Simulation summary

When the adsorbed product of the step O-MoO2Cl* + H2O → O-MoO2(OH)* + HCl (earlier: MoO2Cl2 binds at O-H and loses Cl as HCl) on hydroxylated m-HfO2(-111) with terminal and bridging OH coverages of 2.3 and 2.3 nm⁻² (coverage 0.76 per nm²) is calculated with r2SCAN on r2SCAN+rVV10 geometries (remark: the product may have lower forms), the adsorbate-induced vacuum level shift relative to the adsorbate-free surface is -0.18 eV. We ran r2SCAN on r2SCAN+rVV10 geometries on the adsorbed product of the step O-H* + ZrCp(NMe2)3 → O-Zr(C5H5)(NMe2)2* + HNMe2 on SiO2(101) (α-cristobalite, single SiOH: 4.9 nm⁻²) (coverage 0.61 per nm²) (remark: the product may have lower forms) and found that its adsorbate-induced vacuum level shift relative to the adsorbate-free surface is -0.66 eV. When intact adsorbed AlMe2(OiPr) on amorphous Al2O3 with 7.2 OH per nm² (coverage 0.90 per nm²) is calculated with r2SCAN on r2SCAN+rVV10 geometries (remark: one small patch, and a learned potential made the glass; the surface is metastable, as it has a lower form; a bond of the surface opens), the adsorbate-induced vacuum level shift relative to the adsorbate-free surface is -0.13 eV.